Calculated properties

GeSiP2 (P3m1) by HSE => computed smallest direct gap 1.847 eV
A-type yttrium sesquioxide, ε_biax = -0.5% in the (0001) plane by rSCAN => computed smallest direct gap 5.105 eV; vs measured: unstrained Y2O3 (Ia-3): band gap = 5.6 eV (approximate value)
B3N4Sc (P3m1) by PBE0 => computed smallest direct gap 3.856 eV
hexagonal lanthanum oxysulphide (P-3m1), ε_biax = +0.75% in the (0001) plane by rSCAN => computed smallest direct gap 3.817 eV
GeO7SiY2 (Cm) by GW (G₀W₀@PBE) => computed smallest direct gap 6.523 eV
carbon dioxide (CO2) (Pna2_1) by HSE06@PBE => computed smallest direct gap 10.35 eV
ZrCl4 (P2/c), at 1.5 GPa by HSE => computed smallest direct gap 4.617 eV
beta-Ge3N4 (P63/m), +2.4% biaxial strain in the (0001) plane by HSE => computed smallest direct gap 2.900 eV